Computed values

- InGaAlSb3 in Cm, neutral Sb vacancy (next to 1 Al, 1 Ga and 2 In), 36-atom cell: SCAN+rVV10 calculated widest gap near the Fermi level 0.273 eV, calculated gap between filled and empty levels 0.000 eV
- MoTa in P4/nmm, no. 129, neutral O interstitial, 32-atom supercell: HSE density of states within about 0.4 eV of the Fermi level 0.544 states/eV per atom
- ZrHfSc₆Mg₄ in I4/mmm, no. 139: vdW-DF-C09 formation energy -0.03 eV per atom
- Ta2Pt2Se5Te3 in P3m1, Br substituting for Se (site 5 of 5), 1 in 20: rVV10 substitution energy -0.16 eV